Computed values

amorphous Si3N4 with surface concentrations [F] = 4.3 nm⁻² and [NH] = 4.3 nm⁻², etch step (*N)SiF3 + H2O(g) → *NH + SiF3(OH)(g) (H2O breaking the last Si-N back bond; once the site has reacted with 2 HF), initial d(Si-F) = 1.57, 1.57, 1.58 Å and d(Si-N) = 1.68 Å at the reacting Si, 1.68 Å bond broken, cell area 1.16 nm² by r²SCAN+rVV10 (remark: not checked against measurements; one patch of a glass that a learned potential made; one site of one small amorphous model; the reference surface relaxed to a lower form; the surface is metastable, as it has a lower form) -> adsorption energy before reaction (negative if bound) -0.69 eV, reaction energy (from the separated reactants to the separated products, at the best site found) -0.07 eV